compound	space group	system	theory	remark	result	experimental value
YVO4	I41/amd	(110) surface, 7.5 Å film	PBEsol	-	surface energy 0.82 J m-2	-
elemental potassium	Im-3m, #229	La on a lattice site, 1 in 32	PBE	doubtful	electronic DOS in a window of about ±0.4 eV centered on the Fermi energy 1.276 states/eV per atom	-
indium sesquitelluride	R-3m, #166	2D slab, 1 layer	PBE+D3(BJ)	-	work function 5.28 eV	-
Ge2Si3	Imm2	neutral Si vacancy (site 3 of 6), 30-atom cell, Ge-rich	r²SCAN+rVV10	-	E_f 3.55 eV	-
GeBi2Te4	R-3m, #166	-	rev-vdW-DF2	-	theoretical E_g 0.51 eV	band gap = 0.23 eV
Sb4Te3Se3 (010) surface	Cm, #8	6.2 Å film	PBE	-	EA 4.00 eV	-
geikielite (magnesium titanium trioxide)	-	-	LDA	doubtful: it includes the strain energy of another functional's geometry	E_f -3.34 eV/atom	formation enthalpy = -1571.8 kJ/mol (298 K)
HfSnS2Se2	-	neutral Sn-on-S antisite defect in a sheet, 36-atom cell, from the pure elements	PBE	doubtful: it includes the strain energy of another functional's geometry	E_f 0.94 eV	-
Sn3SiGe4	Cm	neutral Sn vacancy (site 3 of 3), 32-atom cell	PBE	doubtful	total magnetic moment per cell 0.283 Bohr magnetons; highest spin magnetic moment among all atomic sites 0.028 Bohr magnetons	-
SiC	P3m1	P substituting for C (site 1 of 5), 1 in 20	PW91	doubtful	total magnetic moment per cell 0.123 Bohr magnetons; highest spin magnetic moment among all atomic sites 0.013 Bohr magnetons	-
VFe2Co (110) surface	P4/mmm, #123	8.1 Å film	r²SCAN	doubtful	net magnetization 1.23 Bohr magnetons per atom	-
ScHf5	P-62m	(10-10) surface, 4.8 Å film	PBEsol	-	electronic DOS in a window of about ±0.2 eV centered on the Fermi energy 1.356 states/eV per atom	-
Sc2InGaO6	R3, #146	Ge dopant on an In site, 1 in 4	PBEsol	-	substitution energy 1.61 eV	-
GST225 (010) surface	Cm, #8	12.0 Å film	HSE06	-	EA 3.97 eV	-
Ca2CuO2Cl2	I4/mmm	(100) surface, 9.6 Å film	PBE	-	electronic DOS in a window of about ±0.2 eV centered on the Fermi energy 0.226 states/eV per atom	-
BeCo	Pm-3m	(110) surface, 3.6 Å film	PBEsol	-	work function 4.92 eV	-
Hf2ZrTi3N6	P2/m, #10	S dopant on a N site (next to 1 Hf, 4 Ti and 1 Zr), 8.33% S	PBE	-	electronic DOS in a window of about ±0.4 eV centered on the Fermi energy 0.388 states/eV per atom	-
BiSb	R3m	-	PBE0@PBE	-	theoretical E_g 0.52 eV	-
tin(IV) oxide (0001) surface	P3_221, #154	10.6 Å film	LDA	-	ionization energy 7.61 eV	SnO2 (P42/mnm): ionisation energy = 8.6 eV
BaSrAlGa7	Cm, #8	-	PBE+D3(BJ)	doubtful: it includes the strain energy of another functional's geometry	E_f -0.44 eV/atom	-
In2Ga2AlAs5	Cm, #8	Hg dopant on an In site (site 1 of 2), 1 in 6	PET-MAD-S 1.6 (machine-learned potential)	-	substitution energy 1.28 eV	-
GeSnC2 (11-20) surface	R3m, #160	6.8 Å film	PBEsol	-	electronic DOS in a window of about ±0.2 eV centered on the Fermi energy 0.179 states/eV per atom	-
Sc5In2N7	C2/m	neutral N vacancy (next to 1 In and 5 Sc), 42-atom cell, from the pure elements	PBEsol	doubtful: it includes the strain energy of another functional's geometry	E_f 2.91 eV	-
Zn2HfSnO6	R3	neutral Hf vacancy, 40-atom cell	r²SCAN	-	total magnetic moment per cell 4 Bohr magnetons; highest spin magnetic moment among all atomic sites 0.573 Bohr magnetons	-